- (11-20) hexagonal NaIBr2 surface (space group P63/mmc, hexagonal), t_film = 9.2 Å: HSE06 ionization potential 6.79 eV
- (110) tetragonal Pb3SeTe2 surface (space group P4/nmm, tetragonal), t_film = 9.6 Å: SCAN+rVV10 ionization potential 4.62 eV
- (11-20) rhombohedral Ga2Al2BAs5 surface (space group R3m, rhombohedral), t_film = 7.8 Å: HISS ionization potential 5.80 eV
- Ag2CdP2S6, P_Ag^{0} defect in a sheet, supercell of 33 atoms: vdW-DF2 (remark: doubtful) ionization potential 5.50 eV
- Cu2ZrS3 (space group P21/m), sheet, 3 layers: r²SCAN+D3(BJ) ionization potential 5.47 eV
- rhombohedral cadmium iodide (CdI2) (space group R-3m, rhombohedral), two-dimensional (2D) nanosheet, thickness of 2 layers: HISS ionization potential 7.32 eV
- monoclinic lithium iron aluminum oxide (LiFeAl2O6) (space group C2/m, monoclinic), (010) surface, t_film = 4.2 Å: HISS (remark: not the ground state) ionization potential 7.56 eV
- (111) vacancy-ordered double perovskite cesium hexabromostannate surface (space group Fm-3m, cubic), t_film = 12.5 Å: r²SCAN+D3(BJ) ionization potential 6.56 eV
- (010) monoclinic Mg2Zn3S4Se surface (space group Cm, monoclinic), t_film = 5.9 Å: PBEsol ionization potential 5.99 eV
- (100) tetragonal Sr2Ti2AsSbOF2 surface (space group I4mm, tetragonal), t_film = 4.0 Å: r2SCAN ionization potential 3.26 eV
- (11-20) trigonal RbGeO6I surface (space group P312, trigonal), t_film = 10.1 Å: HSE06 ionization potential 7.45 eV
- tetragonal cesium bromide (CsBr2) (space group I4/mmm, tetragonal), (100) surface, t_film = 12.2 Å: sX-LDA ionization potential 5.91 eV
- rhombohedral rubidium lithium bismuth chloride (RbLi2BiCl6) (space group R-3, rhombohedral), (11-20) surface, t_film = 13.1 Å: PBEsol (remark: doubtful: the cells may differ in a second way, such as a distortion that only some of them made, so their differences needn't come from the stated change) ionization potential 6.84 eV
- trigonal indium aluminum arsenide (In3AlAs4) (space group P3m1, trigonal), (11-20) surface, t_film = 6.3 Å: HSE06 ionization potential 5.68 eV
- TlHBr2, thin (100)-oriented layer, approximately 7 Å thick, indexed in the ordered unit cell, with Cl on the outermost Br sites: LDA ionization potential 6.40 eV
- (100) α-yttrium fluorosulfide surface (space group P4/nmm, tetragonal), t_film = 9.3 Å: HSE06 ionization potential 6.10 eV